Relaxed structures from a DFT study of MoH adsorbed on Mo/Si-terminated tetragonal MoSi2(110)

They can include metastable forms and reference structures, such as a clean host or a free molecule. Learned potentials proposed many of the starting structures, and made any amorphous part.

A slab (HMo29Si56), relaxed in rev-vdW-DF2 with the first 42 atoms held:
86
Lattice="12.0174 0 0 -6.0044 10.4182 0 0 0 22.5" pbc="T T F"
Si 10.746 0.245 6
Mo 8.155 0.744 6
Si 5.564 1.243 6
Si 3.021 1.733 6
Mo 0.43 2.232 6
Si 9.857 2.732 6
Si 7.314 3.222 6
Mo 4.723 3.721 6
Si 2.132 4.22 6
Si -0.411 4.71 6
Mo -3.002 5.209 6
Si 6.424 5.708 6
Si 3.881 6.198 6
Mo 1.29 6.697 6
Si -1.301 7.197 6
Si -3.844 7.686 6
Mo 5.583 8.186 6
Si 2.992 8.685 6
Si 0.449 9.175 6
Mo -2.142 9.674 6
Si -4.733 10.173 6
Mo 0 0 8.274
Si 9.426 0.499 8.274
Si 6.884 0.989 8.274
Mo 4.293 1.488 8.274
Si 1.702 1.988 8.274
Si -0.841 2.477 8.274
Mo 8.585 2.977 8.274
Si 5.994 3.476 8.274
Si 3.451 3.966 8.274
Mo 0.86 4.465 8.274
Si -1.731 4.964 8.274
Si 7.744 5.454 8.274
Mo 5.153 5.953 8.274
Si 2.562 6.452 8.274
Si 0.019 6.942 8.274
Mo -2.572 7.441 8.274
Si 6.854 7.941 8.274
Si 4.312 8.431 8.274
Mo 1.721 8.93 8.274
Si -0.871 9.429 8.274
Si -3.413 9.919 8.274
Mo 8.159 0.743 10.521
Mo 0.427 2.235 10.524
Si 9.864 2.724 10.529
Mo 9.019 5.194 10.546
Mo 1.296 6.695 10.505
Mo 5.583 8.189 10.511
Mo -2.142 9.675 10.498
Si 10.741 0.242 10.572
Si 5.563 1.234 10.566
Si 3.013 1.728 10.566
Si 7.303 3.217 10.581
Mo 4.725 3.715 10.562
Si 2.134 4.219 10.573
Si -0.412 4.716 10.567
Si 6.419 5.702 10.591
Si 3.886 6.199 10.569
Si -1.293 7.199 10.554
Si -3.842 7.702 10.564
Si 2.996 8.682 10.558
Si 0.446 9.165 10.556
Si -4.733 10.178 10.566
Mo 12.002 0.002 12.717
Mo 4.269 1.425 12.71
Mo 0.848 4.479 12.712
Mo 5.163 5.952 12.748
Mo -2.535 7.484 12.703
Mo 1.726 8.921 12.706
Si 9.396 0.489 12.828
Si 6.882 0.921 12.813
Si 1.662 1.985 12.844
Si -0.828 2.481 12.826
Mo 8.572 2.981 12.811
Si 7.775 5.712 12.805
Si 2.545 6.459 12.805
Si 0.036 6.936 12.804
Si 4.315 8.405 12.812
Si -0.875 9.438 12.802
Si -3.409 9.895 12.811
Si 3.402 3.962 12.885
Si -1.724 4.987 12.868
Si 6.794 7.993 12.855
Si 5.767 3.362 13.029
Mo 7.351 4.218 14.533
H 8.694 2.881 14.67

A slab (HMo29Si56), relaxed in rev-vdW-DF2 with the first 42 atoms held:
86
Lattice="12.0174 0 0 -6.0044 10.4182 0 0 0 22.5" pbc="T T F"
Si 10.746 0.245 6
Mo 8.155 0.744 6
Si 5.564 1.243 6
Si 3.021 1.733 6
Mo 0.43 2.232 6
Si 9.857 2.732 6
Si 7.314 3.222 6
Mo 4.723 3.721 6
Si 2.132 4.22 6
Si -0.411 4.71 6
Mo -3.002 5.209 6
Si 6.424 5.708 6
Si 3.881 6.198 6
Mo 1.29 6.697 6
Si -1.301 7.197 6
Si -3.844 7.686 6
Mo 5.583 8.186 6
Si 2.992 8.685 6
Si 0.449 9.175 6
Mo -2.142 9.674 6
Si -4.733 10.173 6
Mo 0 0 8.274
Si 9.426 0.499 8.274
Si 6.884 0.989 8.274
Mo 4.293 1.488 8.274
Si 1.702 1.988 8.274
Si -0.841 2.477 8.274
Mo 8.585 2.977 8.274
Si 5.994 3.476 8.274
Si 3.451 3.966 8.274
Mo 0.86 4.465 8.274
Si -1.731 4.964 8.274
Si 7.744 5.454 8.274
Mo 5.153 5.953 8.274
Si 2.562 6.452 8.274
Si 0.019 6.942 8.274
Mo -2.572 7.441 8.274
Si 6.854 7.941 8.274
Si 4.312 8.431 8.274
Mo 1.721 8.93 8.274
Si -0.871 9.429 8.274
Si -3.413 9.919 8.274
Mo 8.162 0.741 10.533
Mo 0.427 2.234 10.521
Mo 4.717 3.716 10.546
Mo -3.001 5.22 10.515
Mo 1.289 6.682 10.503
Mo 5.585 8.2 10.499
Mo -2.143 9.681 10.528
Si 10.742 0.252 10.576
Si 5.566 1.246 10.583
Si 3.018 1.733 10.578
Si 9.856 2.737 10.559
Si 7.306 3.225 10.594
Si 2.131 4.214 10.569
Si -0.422 4.707 10.572
Si 6.427 5.727 10.558
Si 3.875 6.207 10.555
Si -1.3 7.186 10.56
Si -3.845 7.702 10.557
Si 3.001 8.677 10.559
Si 0.45 9.15 10.561
Si -4.73 10.175 10.566
Mo 0.01 0.025 12.713
Mo 0.846 4.44 12.714
Mo 5.141 6.026 12.704
Mo -2.579 7.444 12.704
Mo 1.745 8.855 12.712
Si 6.863 0.725 12.762
Mo 4.372 1.478 12.806
Si 1.707 1.974 12.825
Si -0.855 2.486 12.829
Mo 8.5 2.959 12.783
Si 7.78 5.506 12.837
Si 2.531 6.396 12.818
Si 0.042 6.91 12.816
Si 6.837 7.972 12.803
Si 4.345 8.492 12.813
Si -0.92 9.356 12.839
Si -3.374 9.959 12.846
Si 9.425 0.501 12.9
Si 5.931 3.702 12.852
Si 3.427 3.992 12.854
Si -1.787 4.942 12.86
Mo 6.739 2.256 14.486
H 4.855 1.712 14.599

A slab (HMo29Si56), relaxed in rev-vdW-DF2 with the first 42 atoms held:
86
Lattice="12.0174 0 0 -6.0044 10.4182 0 0 0 22.5" pbc="T T F"
Si 10.746 0.245 6
Mo 8.155 0.744 6
Si 5.564 1.243 6
Si 3.021 1.733 6
Mo 0.43 2.232 6
Si 9.857 2.732 6
Si 7.314 3.222 6
Mo 4.723 3.721 6
Si 2.132 4.22 6
Si -0.411 4.71 6
Mo -3.002 5.209 6
Si 6.424 5.708 6
Si 3.881 6.198 6
Mo 1.29 6.697 6
Si -1.301 7.197 6
Si -3.844 7.686 6
Mo 5.583 8.186 6
Si 2.992 8.685 6
Si 0.449 9.175 6
Mo -2.142 9.674 6
Si -4.733 10.173 6
Mo 0 0 8.274
Si 9.426 0.499 8.274
Si 6.884 0.989 8.274
Mo 4.293 1.488 8.274
Si 1.702 1.988 8.274
Si -0.841 2.477 8.274
Mo 8.585 2.977 8.274
Si 5.994 3.476 8.274
Si 3.451 3.966 8.274
Mo 0.86 4.465 8.274
Si -1.731 4.964 8.274
Si 7.744 5.454 8.274
Mo 5.153 5.953 8.274
Si 2.562 6.452 8.274
Si 0.019 6.942 8.274
Mo -2.572 7.441 8.274
Si 6.854 7.941 8.274
Si 4.312 8.431 8.274
Mo 1.721 8.93 8.274
Si -0.871 9.429 8.274
Si -3.413 9.919 8.274
Mo 8.158 0.735 10.504
Mo 0.433 2.245 10.508
Mo 4.718 3.705 10.516
Mo 9.012 5.207 10.547
Si 3.866 6.193 10.519
Mo 1.291 6.695 10.517
Mo 5.572 8.185 10.535
Mo -2.138 9.671 10.516
Si 10.745 0.25 10.572
Si 5.572 1.228 10.553
Si 3.023 1.735 10.565
Si 9.858 2.726 10.561
Si 7.315 3.217 10.569
Si 2.141 4.216 10.581
Si -0.414 4.713 10.572
Si 6.439 5.699 10.591
Si -1.3 7.195 10.581
Si -3.829 7.667 10.55
Si 3.004 8.68 10.582
Si 0.455 9.17 10.56
Si -4.729 10.2 10.567
Mo -0.014 0.047 12.735
Mo 4.318 1.478 12.7
Mo 8.594 2.937 12.714
Mo 0.871 4.475 12.717
Mo -2.595 7.454 12.745
Si 6.997 8.212 12.669
Mo 1.728 8.908 12.716
Si 9.405 0.464 12.814
Si 6.913 0.961 12.801
Si 1.684 2.007 12.815
Si -0.817 2.514 12.8
Si 5.984 3.437 12.815
Mo 5.191 5.94 12.758
Si 2.574 6.439 12.816
Si 0.044 6.928 12.821
Si -0.871 9.397 12.809
Si 3.51 3.948 12.876
Si -1.742 4.973 12.878
Si -3.325 9.972 12.878
Si 4.352 8.423 12.963
Si 7.841 5.305 13.133
Mo 6.507 6.839 14.5
H 7.365 5.346 14.923

A slab (HMo29Si56), relaxed in rev-vdW-DF2 with the first 42 atoms held:
86
Lattice="12.0174 0 0 -6.0044 10.4182 0 0 0 22.5" pbc="T T F"
Si 10.746 0.245 6
Mo 8.155 0.744 6
Si 5.564 1.243 6
Si 3.021 1.733 6
Mo 0.43 2.232 6
Si 9.857 2.732 6
Si 7.314 3.222 6
Mo 4.723 3.721 6
Si 2.132 4.22 6
Si -0.411 4.71 6
Mo -3.002 5.209 6
Si 6.424 5.708 6
Si 3.881 6.198 6
Mo 1.29 6.697 6
Si -1.301 7.197 6
Si -3.844 7.686 6
Mo 5.583 8.186 6
Si 2.992 8.685 6
Si 0.449 9.175 6
Mo -2.142 9.674 6
Si -4.733 10.173 6
Mo 0 0 8.274
Si 9.426 0.499 8.274
Si 6.884 0.989 8.274
Mo 4.293 1.488 8.274
Si 1.702 1.988 8.274
Si -0.841 2.477 8.274
Mo 8.585 2.977 8.274
Si 5.994 3.476 8.274
Si 3.451 3.966 8.274
Mo 0.86 4.465 8.274
Si -1.731 4.964 8.274
Si 7.744 5.454 8.274
Mo 5.153 5.953 8.274
Si 2.562 6.452 8.274
Si 0.019 6.942 8.274
Mo -2.572 7.441 8.274
Si 6.854 7.941 8.274
Si 4.312 8.431 8.274
Mo 1.721 8.93 8.274
Si -0.871 9.429 8.274
Si -3.413 9.919 8.274
Mo 8.154 0.732 10.536
Si 5.539 1.236 10.537
Mo 0.426 2.229 10.523
Mo 4.721 3.72 10.516
Mo -3.001 5.214 10.504
Mo 1.291 6.691 10.522
Mo 5.587 8.182 10.511
Si 3.011 8.68 10.524
Mo -2.147 9.674 10.531
Si 10.738 0.242 10.577
Si 3.012 1.734 10.579
Si 9.854 2.724 10.583
Si 7.319 3.237 10.568
Si 2.13 4.216 10.566
Si -0.417 4.704 10.559
Si 6.426 5.711 10.56
Si 3.872 6.196 10.579
Si -1.293 7.194 10.577
Si -3.841 7.683 10.567
Si 0.425 9.177 10.586
Si -4.734 10.172 10.57
Si 6.806 1.238 12.686
Mo 4.298 1.496 12.733
Mo 8.595 2.991 12.737
Mo 0.852 4.459 12.712
Mo 5.156 5.964 12.711
Mo -2.574 7.428 12.717
Mo 6.003 10.405 12.716
Si 1.662 1.987 12.833
Si -0.83 2.465 12.847
Si 3.462 3.963 12.817
Si -1.748 4.968 12.794
Si 7.77 5.447 12.801
Si 6.834 7.939 12.82
Si 4.334 8.421 12.801
Mo 1.723 8.921 12.759
Si -3.394 9.907 12.846
Si 5.941 3.547 12.86
Si 2.529 6.449 12.867
Si 0.051 6.923 12.853
Si 9.462 0.51 13.02
Si -0.912 9.407 12.954
Mo 7.526 0.008 14.567
H 3.17 10.335 15.113
